When a native hafnium interstitial in monoclinic HfO2 in P21/c (total spin moment of 0 μB in the +2 charge state and 1 μB in the +1 charge state) is calculated with DD-r2SCAN (remark: a lower electronic state was found; the host also self-traps holes; such values missed their lab check), the emission FWHM at 0 K for hole capture in charge state +1 is 0.46 eV.